First-principles data

Crystal & Case & Functional & Remark & Reaction energy relative to isolated adsorbed species, without coadsorbate interactions [eV] \\
\hline
the reaction RuO3* → RuO2* + O* on Ru(0001) precovered with 7.9 CO per nm² & 1.02 nm² cell & RPBE//rev-vdW-DF2 & this method puts whole depositions too far uphill & -0.53 \\